{"compound": "adsorbed Cl2 on Si(110):H with every surface Si site bearing one H", "system": "coverage 0.80 per nm², reacted: split into 2 × Cl (on Si), 1 Cl-Cl bond opened", "method": "r2SCAN+rVV10", "remark": "not checked against measurements; other products may be lower", "reactive adsorption energy from the gas (negative if exothermic) [eV]": -3.23}